[RPBE//rev-vdW-DF2] the reaction SiH3OC(CH3)(CHC(CH3)(O))* → SiH2OC(CH3)(CHC(CH3)(O))* + H* on Mo(321) (remark: a lower, chelated state may have been missed; it probably has a faster way to split): energy barrier for the surface reaction from the adsorbed initial state = 0.73 eV
[RPBE//rev-vdW-DF2] reaction Ru(EtCp)2* → Ru(cyclo[C(CH2CH2)CHCHCHCH])(EtCp)* + H* on Ru(10-11) (remark: the reactant is unbound in this method, so this means little): energy barrier for the surface reaction from the adsorbed initial state = 1.11 eV